At the DFT-HSE06 level, Ge4Te3Se [P2/c] shows a p-type Fermi surface complexity factor calculated with the HSE06 hybrid functional of 2.7, a m_h* in the lightest direction (HSE06) of 0.06 mₑ, a HSE06 hole effective mass along the heaviest direction of 0.36 mₑ, a minimum vertical separation between the two highest valence bands near the VBM (HSE06) of 0.04 eV, an assured valence-band Fermi surface complexity factor N_v*K* from HSE06 of 2.7 and an assured hole density-of-states effective mass (HSE06) of 0.19 mₑ.

At the DFT-HSE06 level, HfLa2Se5 [#62] shows a p-type Fermi surface complexity factor calculated with the HSE06 hybrid functional of 0.9, a m_h* in the lightest direction (HSE06) of 0.33 mₑ, a HSE06 hole effective mass along the heaviest direction of 0.87 mₑ, a minimum vertical separation between the two highest valence bands near the VBM (HSE06) of 0.22 eV, an assured valence-band Fermi surface complexity factor N_v*K* from HSE06 of 0.9 and an assured hole density-of-states effective mass (HSE06) of 0.45 mₑ.

At the DFT-HSE06 level, Ga4Cu3AgSe8 [#1] shows a p-type Fermi surface complexity factor calculated with the HSE06 hybrid functional of 0.9, a m_h* in the lightest direction (HSE06) of 0.45 mₑ, a HSE06 hole effective mass along the heaviest direction of 0.73 mₑ, a minimum vertical separation between the two highest valence bands near the VBM (HSE06) of 0.05 eV, an assured valence-band Fermi surface complexity factor N_v*K* from HSE06 of 0.9 and an assured hole density-of-states effective mass (HSE06) of 0.56 mₑ.

At the DFT-HSE06 level, ruarsite (RuAsS) shows a p-type Fermi surface complexity factor calculated with the HSE06 hybrid functional of 2.4, a m_h* in the lightest direction (HSE06) of 0.49 mₑ, a HSE06 hole effective mass along the heaviest direction of 1.86 mₑ, a minimum vertical separation between the two highest valence bands near the VBM (HSE06) of 0.04 eV, an assured valence-band Fermi surface complexity factor N_v*K* from HSE06 of 2.3 and an assured hole density-of-states effective mass (HSE06) of 1.17 mₑ.